Computed values

At the transition-state theory on PBEsol with r²SCAN+rVV10's prefactor level, Ge_1 on Ir(100) (remark: the same calculation in r2SCAN+rVV10 missed its lab check on barriers; the prefactor is assumed, and may be tenfold off) shows a site-exchange rate per path with a top-layer atom, 25 °C of 2.7e-15 s⁻¹, a site-exchange rate per path with a top-layer atom, 100 °C of 7.8e-10 s⁻¹, a site-exchange rate per path with a top-layer atom, 250 °C of 0.0013 s⁻¹ and a site-exchange rate per path with a top-layer atom, 400 °C of 3.7 s⁻¹.